HSE06 + one-dimensional multiphonon theory run on beta-Ga2O3 in C2/m, monoclinic, chromium atom occupying a gallium lattice site (Cr_Ga), 4-fold O-coordinated Ga site, mean distance 1.84 Å, total magnetic moment 1 μB for q = +2 and 2 μB for q = +1, metastable configuration for q = +1 (remark: other routes probably dominate; such values missed their lab check badly, and real capture can be far faster) finished: direct nonradiative multiphonon electron capture cross section at room temperature, initial charge state +2 = 5.3e-24 cm², direct nonradiative multiphonon electron capture cross section at T = 150 K, initial charge state +2 = 1.2e-24 cm², direct nonradiative multiphonon electron capture cross section at T = 450 K, initial charge state +2 = 4.1e-23 cm², electron trapping coefficient at room temperature via direct multiphonon emission, trap charge state +2 prior to capture = 1.2e-16 cm³/s, E_a of the electron capture cross section around 300 K, defect initially in charge state +2 = 0.11 eV
r2SCAN + one-dimensional multiphonon theory with HSE06 coupling run on 4H-SiC, platinum atom occupying a silicon lattice site (Pt_Si), at the h site of Si, total magnetic moment 1 μ_B for q = +1 and 2 μ_B for q = 0 (remark: the spin is unsure; from an extrapolated curve; other routes probably dominate; such values missed their lab check badly, and real capture can be far faster) finished: direct nonradiative multiphonon electron capture cross section at room temperature, initial charge state +1 = 1.5e-23 cm², direct multiphonon-emission cross section for valence-band hole capture at room temperature, q = 0 = 1.8e-17 cm²